When a Zn atom (bonded to 5 O; to 4 O without the defect; 3.00 Å from the defect) at an O vacancy (charge 0; the missing O was bonded to 2 Ga and 1 Zn; nearest metals Ga at 1.3 Å, Ga at 1.3 Å, Zn at 3.0 Å, Zn at 3.0 Å and Zn at 3.5 Å) in amorphous In-Ga-Zn oxide (In:Ga:Zn = 1:3:6) is calculated with r²SCAN (remark: not checked against measurements; a learned potential made the glass; includes a lasting rearrangement of the glass; with the core hole its sign may differ), the initial-state contribution to the Zn 1s binding energy shift from the average over Zn atoms in the defect-free film is 0.39 eV and the initial-state Zn 1s core-level binding energy shift relative to the same atom in the defect-free structure is 0.36 eV.